Simulation summary

Within LDA, Sc2InGa3Al6P12 (space group P1) is found to have a mean electron mass of 0.34 m_e.